First-principles data

MACE-MPA-0 (machine-learned potential) predicts that WFePt2 in P4/mmm has a bulk modulus K of 263 GPa.